Computed values

Crystal & Space group & System & Functional & Remark & Half the trace of the surface stress tensor (tensile positive) [N/m] \\
\hline
SrCa2SnTe4 & P2/m & (111) surface, ending in SrCa2SnTe4 over SrCa2SnTe4 & r2SCAN+rVV10 & - & 0.5 \\
SrCaCuSi3 & Fmmm & (111) surface, ending in 2 Si over SrCa & DFT (r2SCAN) & - & 0.7 \\
Sr3Zn4Ge4 & Immm & (114) facet, Ge termination above Ge and SrZn & DFT (r2SCAN) & - & 0.4 \\
Ta2B & I4/mcm & (100) facet, Ta termination above B & DFT (r2SCAN) & - & 2.7 \\
Mo2CoB2 & Immm & (112) surface, ending in B over Mo & DFT (r2SCAN) & - & 3.9 \\
BaMg2Sn2 & P4/nmm & (100) facet, BaMg2Sn2 termination above BaMg2Sn2 & DFT (r2SCAN) & - & 0.4 \\
BiVO4 & Pbcn & (010) facet, 2 O termination above Bi & DFT (r2SCAN) & - & 0.6 \\
Cd3Zn2TeSe4 & Imm2 & (010) surface, ending in Se over Zn & r2SCAN+rVV10 & - & 0.1 \\
rocksalt YTe & - & (111) facet, half a layer of Y termination above Te & r2SCAN+rVV10 & - & 0.1 \\
LaGaN & R-3m & (10-11) surface, ending in Ga over N & DFT (r2SCAN) & - & 1.5 \\
CeNiGe2 & Cmcm & (001) facet, CeNiGe2 termination above CeNiGe2 & DFT (r2SCAN) & - & 2.0 \\
rocksalt YP & - & (110) facet, half a layer of YP termination above YP & DFT (r2SCAN) & - & 0.6 \\
Ba2Ni5Ge4 & C2/m & (001) facet, Ba termination above Ge & DFT (r2SCAN) & - & 0.4 \\
BaCuScTe3 & Cmcm & (130) facet, Cu termination above Ba & r2SCAN+rVV10 & - & 0.6 \\
BaV4O9 & P2/c & (100) facet, half a layer of Ba termination above O & r2SCAN+U & - & -0.4 \\
B1 ZnO & - & (100) facet, ZnO termination above ZnO & DFT (r2SCAN) & - & 4.1 \\
B2 CoAl & Pm-3m & (111) surface, ending in half a plane of Co over Al & DFT (r2SCAN) & - & 2.5 \\
Co2TiSi & Fm-3m & (100) surface, ending in half a plane of Co over TiSi & DFT (r2SCAN) & - & 3.6 \\
Ba2TmCu3O6 & P4/mmm & (103) facet, O termination above O and O & DFT (r2SCAN) & 4f levels left out & 0.8 \\
ErRuSi & Pnma & (001) facet, Er termination above Si & DFT (r2SCAN) & - & 2.7 \\
Pd25Ge9 & P-3 & (0001) facet, half a layer of Pd termination above 3 Pd & DFT (r2SCAN) & - & 2.1 \\
TeSe2 & C2/m & (111) facet, TeSe2 termination above TeSe2 & r2SCAN+rVV10 & - & -0.3 \\
NbRh3 & Pm-3m & (111) facet, NbRh3 termination above NbRh3 & DFT (r2SCAN) & - & 1.8 \\
Sr3CrN3 & P63/m & (0001) facet, Sr3CrN3 termination above Sr3CrN3 & DFT (r2SCAN) & - & 1.3 \\
Heusler Pd2MnGe & Fm-3m & (100) surface, ending in half a plane of Pd over MnGe & DFT (r2SCAN) & - & 1.5 \\
Bi2WO6 & Aea2 & (100) facet, half a layer of O termination above O & DFT (r2SCAN) & - & 0.5 \\
monoclinic AgSCN & - & (010) facet, S termination above C & DFT (r2SCAN) & - & 0.2 \\
Nb2PS10 & P21212 & (021) surface, ending in P over S, S and 8 S & r2SCAN+rVV10 & - & 0.1 \\
CaAg4Sb2 & R-3m & (0001) facet, Ag termination above Ag and Sb & DFT (r2SCAN) & - & -0.7 \\
(H3O)2ZrF6 & C2/c & (001) surface, ending in H over F (out of HF), half a plane of O, H (out of HF) and H & r2SCAN+rVV10 & - & 0.2 \\
Ca7Ni4Sn13 & P4/m & (110) facet, half a layer of Ca3Sn termination above Sn & DFT (r2SCAN) & - & 0.9 \\
Zn2SnO4 & Cmmm & (110) surface, ending in Zn over O & DFT (r2SCAN) & - & 0.4 \\